Computed values

Calculations on Ca on Al's site next to Li on Al's site in wurtzite AlN in P63mc (charge 0, spin 1/2, about C1 symmetry, nucleus: N with 4 Al at 1.86 to 1.90 Å, 2.84 Å from the atom with the most spin) with HSE06 yield a smallest-magnitude principal value of the ¹⁴N hyperfine tensor of 3.65 MHz, a ¹⁴N principal hyperfine coupling constant (middle by magnitude) of 3.68 MHz, a ¹⁴N hyperfine A-tensor eigenvalue with the largest absolute value of 7.86 MHz and a part of the ¹⁴N hyperfine constant a_iso due to core-electron spin polarization of -1.20 MHz.